Computed values

rev-vdW-DF2//r2SCAN+rVV10 gives restructured C54 TiSi2(001) with 5.1 F nm⁻² adsorbed on the initially bare surface (surface unit cell of 1.57 nm²) (remark: a rebuilt layer, which a real surface needn't reach) a work function of 6.09 eV and a change in work function from the unmodified surface of 1.51 eV. binary-encounter-Bethe (BEB) theory on G0W0 levels//ωB97X-D3(BJ) predicts that gaseous InH2(NEtMe) (name: (ethylmethylamido)dihydridoindium) (remark: this method missed its lab check) has a peak total electron-impact ionization cross section of 17.0 Å². r²SCAN gives Mg at the Σ11 (113)[1-10] symmetric tilt grain boundary in bcc Mo (one solute atom per 0.99 nm²) (remark: only its sign was checked against measurements) a Rice-Wang change in the work of separation per solute atom (negative if embrittling) (solute at its most stable site on either fracture surface) of -0.79 eV and a change in the work of separation per area (solute at its most stable site on either fracture surface) of -0.13 J/m². r2SCAN on HSE06 geometries gives an Al dopant on a Hf site neighboring a Ti dopant on a Hf site (Al(Hf)–Ti(Hf)) in HZO (No. 7) (polar orthorhombic phase, Hf and Zr in alternate (001) planes, charge -2, spin 1/2, about C1 symmetry, nucleus: Zr with 7 O at 2.05 to 2.24 Å, 3.39 Å from the atom with the most spin) (remark: hardly checked against measurements for such a metal; the isotropic part lacks core polarization; in a test radical the isotropic part was over 25% off the all-electron value) an axial ⁹¹Zr hyperfine coupling b (A∥ = a + 2b) of 0.34 MHz. HSE06+D3(BJ)//r2SCAN+rVV10 predicts that Zn_2 supported on β-Si3N4 (10-10) with 4.5 NH2 per nm² and 4.5 NH per nm² (non-reacted adsorption configuration) (remark: the same calculation in r2SCAN+rVV10 missed its lab check) has an energy of the heaped or upright form less the flat-lying form of 0.27 eV. transition-state theory with Eckart tunneling on PBE0-D3(BJ)//ωB97X-D3(BJ) gives the gas-phase conversion of TiBr4 to Ti(CH3S)Br3 via protonolysis by CH3SH with release of HBr (remark: the same calculation in ωB97M-V missed its lab check on rates) a log10 of the rate constant in cm³ molecule⁻¹ s⁻¹ (100 °C, high-pressure limit) of -22.4, a log10 of the rate constant in cm³ molecule⁻¹ s⁻¹ (200 °C, high-pressure limit) of -20.5, a log10 of the rate constant in cm³ molecule⁻¹ s⁻¹ (300 °C, high-pressure limit) of -19.3 and a log10 of the rate constant in cm³ molecule⁻¹ s⁻¹ (400 °C, high-pressure limit) of -18.4. HSE predicts that a Nb dopant on a Hf site neighboring a Sr dopant on a Hf site (Nb(Hf)–Sr(Hf)) in baddeleyite-type hafnia (charge -2, spin 1/2, about C1 symmetry, nucleus: Nb with 7 O at 1.93 to 2.32 Å, part of the defect and with the most spin) (remark: not checked against measurements) has a quadrupole coupling eQVzz/h of ⁹³Nb of -108 MHz and a field-gradient asymmetry η of 0.63. r2SCAN on r2SCAN+rVV10 geometries predicts that one He atom in GeSe2 in the amorphous state (site of lowest insertion energy in one supercell, nearest atom of the unperturbed glass 3.45 Å from its center, tightest contact He–Se 3.47 Å) (remark: not checked against measurements; a learned potential made the glass) has a solution energy (from the free gas, negative if bound) of 0.02 eV.